optB88-vdW//rev-vdW-DF2 run on dissociation of Ru(acac)2* into Ru(acac)* and acac* on the Ru(10-15) surface, acac: acetylacetonate (remark: this method puts whole depositions too far uphill) finished: energy of reaction with all species adsorbed separately = -0.54 eV
HSE06-D3(BJ)//r²SCAN+rVV10 with a CCSD(T) cluster correction run on a-SiO2 with Si-CH3 species at an areal density of 4.1 nm⁻², etch step (*O)3Si(CH3) + H2O(g) → (*O)3Si(OH) + CH4(g) (H2O replacing CH3), at the Si that starts bonded to O at 1.62, O at 1.64, O at 1.67 and C at 1.85 Å, whose 1.85 Å bond breaks, 1.45 nm² cell (remark: not checked against measurements; may include the release of crowding strain; one patch of a glass that a learned potential made; one site of one small amorphous model) finished: reaction energy from separated reactants to separated products = -1.21 eV, reaction energy ΔE_r (free reactants to adsorbed products, desorption excluded) = -1.45 eV, energy required to desorb the volatile reaction product = 0.24 eV
optB88-vdW//rev-vdW-DF2 run on the reaction N2O* → NO* + N* on Rh(111) (remark: not checked against measurements) finished: energy of reaction with all species adsorbed separately = -1.86 eV
rev-vdW-DF2 run on reaction Ti(N(CH3)2)2(NH2)Cl2* → Ti(N(CH3)2)2Cl2* + NH2* on N/Ti-terminated TiN(100) (remark: this method puts whole depositions too far uphill) finished: energy of reaction with all species adsorbed separately = 0.36 eV
r²SCAN+rVV10//rev-vdW-DF2 run on H-transfer step from adsorbed AlHCl to the Mo(110) surface, AlHCl* → AlCl* + H* (remark: this method puts whole depositions too far uphill) finished: energy of reaction with all species adsorbed separately = -0.22 eV
r²SCAN+rVV10//rev-vdW-DF2 run on dissociation of adsorbed Al(CH3)ClI into Al(CH3)I* and Cl* on Al-terminated Al3Ti(110) (remark: this method puts whole depositions too far uphill) finished: energy of reaction with all species adsorbed separately = 0.19 eV
optB88-vdW//r²SCAN+rVV10 run on Si(110) slab with one H adsorbed on each Si atom of the top layer, reaction Si-H* + SiHCl3 → Si-Cl* + SiH2Cl2, 1.25 nm² cell (remark: not checked against measurements) finished: adsorbed-product state energy with respect to the isolated reactants = -0.43 eV, reaction energy from the separated reactants to the separated products = -0.04 eV, energy cost of desorbing the volatile by-product = 0.39 eV
rev-vdW-DF2 run on the reaction CH3C(O)CHCCH2* → CH3C(CH)O* + CH2C* on Si-terminated NiSi2(111) (remark: not checked against measurements) finished: energy of reaction with all species adsorbed separately = 0.66 eV
rev-vdW-DF2 run on breakdown of CHCHCHC(C)C already adsorbed on Ni/Si-terminated NiSi(111) into CHCHCH* and CCC* (remark: not checked against measurements) finished: energy of reaction with all species adsorbed separately = -0.56 eV
rev-vdW-DF2//r²SCAN+rVV10 run on a-HfO2 with a surface OH coverage of 6.7 per nm², reaction Hf(NMe2)4 → HfC8H24N4(H)* (in which the surface's O-H bond parts, with what it took from the surface in brackets; Hf(NMe2)4 = tetrakis(dimethylamido)hafnium) at a full inhibitor layer of 3-hexyne (bound by hexyne + H* → C6H11*; 2.5 per nm²), 1.19 nm² cell (remark: not checked against measurements; a product has no bond to the surface, and might desorb; one patch of a glass that a learned potential made) finished: adsorbed-product state energy with respect to the isolated reactants = -0.25 eV
r²SCAN+rVV10//rev-vdW-DF2 run on the reaction CH2NH* → CH2* + NH* on Al/Rh-terminated RhAl(110) (remark: not checked against measurements) finished: energy of reaction with all species adsorbed separately = -0.11 eV
RPBE//r²SCAN+rVV10 run on Si0.5Ge0.5(100)-(2×1) with its dimer atoms each bearing one H, etch step (*Ge)SiH3 + H(g) → *Ge• + SiH4(g) (H• breaking the last Si-Ge back bond, from the Si side; once the site has reacted with 2 H2), at a site where one Si atom starts bonded to H at 1.48, H at 1.48, H at 1.49, Ge at 2.39 Å, 1.22 nm² cell (remark: not checked against measurements; its electronic state is in doubt; one random arrangement of the alloy) finished: reaction energy from the separated reactants to the separated products = -2.14 eV, energy of the adsorbed products relative to the separated reactants, before desorption = -1.96 eV, energy of the desorbed gaseous product relative to its adsorbed state = -0.18 eV
rev-vdW-DF2 run on reaction Si3H8* + Br* → SiH3SiH2SiH2* + HBr* on Si-terminated C54-TiSi2(111) precovered with 8.8 Br per nm², 1.36 nm² cell (remark: not checked against measurements; the surface itself rearranges; the layer rearranges into a lower form than its reference; it may split as it lands; an adsorbed state may be short-lived; the layer rearranges into a higher form than its reference, and a lower one may exist; the layer has a lower arrangement that the search missed; the search may have missed a lower arrangement of the layer; may include a further rebuilding of the surface; the layer is metastable) finished: energy of reaction with all species adsorbed separately = 1.02 eV
r²SCAN+rVV10//rev-vdW-DF2 run on dissociation of adsorbed SiFI3 into SiFI2* and I* on Si-terminated CoSi2(111) (remark: not checked against measurements) finished: energy of reaction with all species adsorbed separately = -1.63 eV
rev-vdW-DF2 run on BO* → B* + O* on Al-terminated Al3Ta(110) (remark: not checked against measurements) finished: energy of reaction with all species adsorbed separately = 0.76 eV
HSE06-D3(BJ)//r²SCAN+rVV10 run on amorphous Al2O3 with 7.2 OH per nm², reaction MoOF4 → MoOF3* + F* at a full inhibitor layer of aniline (bound by aniline + OH* → C6H6N* + H2O; 4.5 per nm²), 1.11 nm² cell (remark: not checked against measurements; in the adsorbed product the ligand only bridges to the surface; one patch of a glass that a learned potential made; the slab has a lower form) finished: adsorbed-product state energy with respect to the isolated reactants = 0.01 eV
HSE06-D3(BJ)//r²SCAN+rVV10 run on amorphous Si2N2O with surface concentrations [NH2] = 1.7 nm⁻², [OH] = 3.4 nm⁻² and [NH] = 3.4 nm⁻², etch step (*NH)(*O)SiF2 + HF(g) → (*O)SiF3···*NH2 (HF adding across the Si-N back bond; once the site has reacted with 1 HF), at the Si that starts bonded to F at 1.58, F at 1.60, O at 1.62 and N at 1.68 Å, 1.18 nm² cell (remark: not checked against measurements; its edge-sharing tetrahedra may be unusually reactive; one patch of a glass that a learned potential made; one site of one small amorphous model; the surface is metastable, as it has a lower form) finished: reaction energy from separated reactants to product = -0.36 eV
RPBE//rev-vdW-DF2 run on MoCl* + H* → Mo* + HCl* on an Si-terminated tetragonal-phase MoSi2(112) slab (remark: this method puts whole depositions too far uphill) finished: energy of reaction with all species adsorbed separately = 2.35 eV
r²SCAN+rVV10 run on H-covered 4H-SiC(000-1) with bilayer steps, reaction H* + H* → H2(g) (recombinative desorption) at an atom of a step's edge and a top atom bonded to it (Si-H and C-H), 2.62 nm² cell (remark: not checked against measurements) finished: reaction energy to the separated products = 2.94 eV, ΔE_rxn (adsorbed products, before desorption) = 2.86 eV, energy needed to release the adsorbed product into the gas phase = 0.08 eV
RPBE//rev-vdW-DF2 run on reaction Al(EtCp)Cl2* → AlCl2* + (EtCp)* on Al-terminated RuAl(100) (remark: this method puts whole depositions too far uphill) finished: energy of reaction with all species adsorbed separately = 0.09 eV
optB88-vdW//r²SCAN+rVV10 run on clean tungsten (110) surface, reaction APTES → Si(OEt)2(C3H8N)* + OEt* (APTES = (3-aminopropyl)triethoxysilane), 1.13 nm² cell (remark: not checked against measurements) finished: reaction energy from the separated reactants to the adsorbed products, with the surface annealed = -3.63 eV
optB88-vdW//rev-vdW-DF2 run on dissociation of adsorbed MoCl2 into MoCl* and Cl* on Si-terminated Mo3Si(110) (remark: this method puts whole depositions too far uphill) finished: energy of reaction with all species adsorbed separately = 0.21 eV
rev-vdW-DF2 run on O-transfer step from adsorbed CCHCHO to the Ir(111) surface, CCHCHO* → CHCHC* + O* (remark: not checked against measurements) finished: energy of reaction with all species adsorbed separately = 0.27 eV
r²SCAN+rVV10//rev-vdW-DF2 run on decomposition of adsorbed cyclic CH(SiCl2)CHCHCHCH to adsorbed cyclopentadienyl and adsorbed SiCl2 on the silicon-terminated (011) surface of PtSi (axes ordered b < a < c) (remark: not checked against measurements) finished: energy of reaction with all species adsorbed separately = 0.72 eV